First-principles data

According to HISS, Li4CuCl5 (R3m) has a calculated largest spacing between adjacent energy levels near the Fermi level of 4.445 eV and a calculated occupied-unoccupied gap of 4.445 eV.
At the DFT-r2SCAN level, the (11-20) face of Be2Se5Zn3 (R3m) (7.7 Å thick film) shows a CBM depth below vacuum of 3.20 eV.
According to DFT-r2SCAN, Mn4PdPtNi6 (C2/m) has a density of 9.703 g cm⁻³, a ⟨dNN⟩ of 2.563 Å, a unit-cell edge length a of 7.489 Å, a unit-cell parameter b of 7.044 Å, a c lattice constant of 5.969 Å and a cell angle beta (conventional cell) of 108.3 °.
According to DFT-HSE06, the (110) face of Cs2F6RuTl (Fm-3m) (6.5 Å thick film) has a maximum local spin moment of 0.716 μ_B.
At the HSE12s level, the (010) surface of Mo2Si3C5 (Imm2) (7.6 Å film) shows a density of states N(E) averaged over approximately EF ± 0.2 eV of 0.136 states/eV per atom.
According to SOGGA11, a vanadium-for-Ti substitution in HfN2OTi (I4mm) (1-in-5 replacement) (remark: doubtful: the moment doesn't fit the electron count, so bands are partly filled on this k-mesh) has a cell spin magnetic moment of 0.778 μ_B and a maximum local spin moment of 0.597 μ_B.
At the MS0 level, a sheet of CaSn2O3 (Pnma) (2 layers) shows an IP of 5.02 eV.
According to r²SCAN+rVV10, the (11-20) face of GeLaNi (P6_3/mmc) (4.1 Å thick film) has a surface energy σ of 1.49 J m⁻².
At the r²SCAN+D3(BJ) level, a sheet of Al2GaTe3 (C2/m) (2 ML) shows an IP of 5.15 eV.
At the HSEsol level, InAlGa3BP6 (Cm) shows a calculated E_gap of 1.35 eV.
At the PET-OMAD-S (machine-learned potential) level, the point defect V_In[0] (9-fold site) in InSr2 (P31m) (Sr-rich case, periodic cell with 27 atoms) shows a ΔEf of 0.17 eV.
At the DFT-HSE06 level, the (100) face of Pd3Zr (I4/mmm) (7.9 Å thick film) shows an electron work function of 4.08 eV.
At the DFT-PBEsol level, the (10-11) face of BaSb2Zn2 (P-3m1) (10.5 Å thick film) shows a calculated E_gap of 0.20 eV.
At the DFT-HSE06 level, Mg substituting for Zn (6-fold site) in CaZn2 (P63/mmc) (1 in 24) shows a density of states N(E) averaged over approximately EF ± 0.4 eV of 0.399 states/eV per atom.
According to DFT-HSE06, the (101) face of CuSr2 (I4/mcm) (12.9 Å thick film) (remark: doubtful: it includes the strain energy of another functional's geometry) has a surface energy σ of 0.37 J m⁻².
According to DFT-PBEsol, the (10-10) face of Ca3GaIn2Mg3 (P-62m) (20.6 Å thick film) has an electron work function of 3.21 eV.